Simulation summary

At the r²SCAN+rVV10 level, CoAl2S4 (space group I-4) shows an average volume per atom of 20.3 Å3/atom.